CH3CCH adsorbed on Mo(111)
functional: detailed balance with unit sticking on rev-vdW-DF2
remark: this method missed its lab check on binding energies
log10 of the thermal desorption rate constant k_des in s⁻¹ at 200 °C: -16.4
log10 of the thermal desorption rate constant k_des in s⁻¹ at 300 °C: -10.5
log10 of the thermal desorption rate constant k_des in s⁻¹ at 400 °C: -6.3

C2H4 on Rh(111)
functional: detailed balance with unit sticking on optB88-vdW//rev-vdW-DF2
remark: the same calculation in rev-vdW-DF2 missed its lab check on binding energies
log10 of the thermal desorption rate constant k_des in s⁻¹ at 200 °C: 3.6
log10 of the thermal desorption rate constant k_des in s⁻¹ at 300 °C: 5.7
log10 of the thermal desorption rate constant k_des in s⁻¹ at 400 °C: 7.2